Cu2ICl in P-3m1 by r2SCAN+rVV10 => volume 22 Å³/atom
Co3AlO6 in C2/m by DFT-r2SCAN => net magnetic moment 0.0 μB/atom